[HSE06 hybrid DFT] K3V5O14 (P31m, No. 157): high-frequency dielectric constant = 3.75, n = 1.94, linear birefringence = 0.408, normal-incidence reflectivity from ε∞ = 0.102, clamped-ion polarisability = 37.4 Å³ per formula unit
[r2SCAN meta-GGA] BiAlO3 (Pcca, No. 54): high-frequency dielectric constant = 4.37, ionic dielectric constant ε_ion = 21.1, n = 2.09, linear birefringence = 0.101, normal-incidence reflectivity from ε∞ = 0.125, clamped-ion polarisability = 8.43 Å³ per formula unit
[r2SCAN and r2SCAN+rVV10] Na2(NH3)3BC3N3 (Cmc21) (remark: has imaginary modes): high-frequency dielectric constant = 2.54, n = 1.59, linear birefringence = 0.084, normal-incidence reflectivity from ε∞ = 0.052, clamped-ion polarisability = 18.8 Å³ per formula unit, highest infrared-active longitudinal optical mode frequency = 3554 cm⁻¹
[HSE06 hybrid DFT] MgIn2Te4 (I-4, No. 82): high-frequency dielectric constant = 7.29, n = 2.70, linear birefringence = 0.033, normal-incidence reflectivity from ε∞ = 0.211, clamped-ion polarisability = 39.8 Å³ per formula unit
[HSE06 hybrid DFT] MgMnN2 (R-3m, No. 166): high-frequency dielectric constant = 9.85, n = 3.14, linear birefringence = 0.905, normal-incidence reflectivity from ε∞ = 0.267, clamped-ion polarisability = 6.45 Å³ per formula unit
[r2SCAN meta-GGA] elpasolite K2NaScF6 (Fm-3m) (remark: has imaginary modes): high-frequency dielectric constant = 2.03, n = 1.43, linear birefringence = 0.000, normal-incidence reflectivity from ε∞ = 0.031, clamped-ion polarisability = 9.17 Å³ per formula unit, highest infrared-active longitudinal optical mode frequency = 584 cm⁻¹
[r2SCAN and r2SCAN+rVV10] CsDyZnSe3 (Cmcm, No. 63): high-frequency dielectric constant = 5.08, ionic dielectric constant ε_ion = 5.40, n = 2.25, linear birefringence = 0.310, normal-incidence reflectivity from ε∞ = 0.148, clamped-ion polarisability = 24.3 Å³ per formula unit
[r2SCAN meta-GGA] CaLaGaO4 (Pnma): high-frequency dielectric constant = 3.49, ionic dielectric constant ε_ion = 8.52, n = 1.87, linear birefringence = 0.020, normal-incidence reflectivity from ε∞ = 0.091, clamped-ion polarisability = 11.7 Å³ per formula unit
[r2SCAN and r2SCAN+rVV10] TeS2 (C2, No. 5): high-frequency dielectric constant = 8.96, ionic dielectric constant ε_ion = 1.93, n = 2.99, linear birefringence = 0.907, normal-incidence reflectivity from ε∞ = 0.249, clamped-ion polarisability = 14.0 Å³ per formula unit
[HSE06 hybrid DFT] Ca2Ga2GeO7 (P21): high-frequency dielectric constant = 3.01, n = 1.74, linear birefringence = 0.009, normal-incidence reflectivity from ε∞ = 0.072, clamped-ion polarisability = 15.5 Å³ per formula unit
[r2SCAN+U and HSE06] NiSO4·H2O (C2/c): high-frequency dielectric constant = 2.72, ionic dielectric constant ε_ion = 3.22, n = 1.65, linear birefringence = 0.078, normal-incidence reflectivity from ε∞ = 0.060, clamped-ion polarisability = 7.48 Å³ per formula unit
[r2SCAN+U and HSE06] MnGe(BO3)2 (R-3): high-frequency dielectric constant = 3.30, ionic dielectric constant ε_ion = 6.08, n = 1.82, linear birefringence = 0.106, normal-incidence reflectivity from ε∞ = 0.084, clamped-ion polarisability = 9.53 Å³ per formula unit
[r2SCAN meta-GGA] MgF2 (Pa-3, No. 205): high-frequency dielectric constant = 2.05, ionic dielectric constant ε_ion = 6.79, n = 1.43, linear birefringence = 0.000, normal-incidence reflectivity from ε∞ = 0.031, clamped-ion polarisability = 1.85 Å³ per formula unit [observed: MgF2 (P42/mnm): size of the birefringence = 0.012 (single crystal, at 589.3 nm); MgF2 (rutile, P42/mnm): electronic permittivity = 1.91; MgF2 (tetragonal, P42/mnm): refractive index = 1.38 (anisotropic)]
[r2SCAN and r2SCAN+rVV10] Sr6N2Te3 (I4/mmm): high-frequency dielectric constant = 5.79, ionic dielectric constant ε_ion = 9.29, n = 2.41, linear birefringence = 0.075, normal-incidence reflectivity from ε∞ = 0.170, clamped-ion polarisability = 49.2 Å³ per formula unit
[r2SCAN meta-GGA] Ba3Zn6Si4TeO20 (C2/m): high-frequency dielectric constant = 3.20, ionic dielectric constant ε_ion = 8.54, n = 1.79, linear birefringence = 0.032, normal-incidence reflectivity from ε∞ = 0.080, clamped-ion polarisability = 45.5 Å³ per formula unit
[r2SCAN and r2SCAN+rVV10] Zn(NO3)2·2H2O (P21/c, No. 14): high-frequency dielectric constant = 2.55, ionic dielectric constant ε_ion = 3.21, n = 1.60, linear birefringence = 0.161, normal-incidence reflectivity from ε∞ = 0.053, clamped-ion polarisability = 11.2 Å³ per formula unit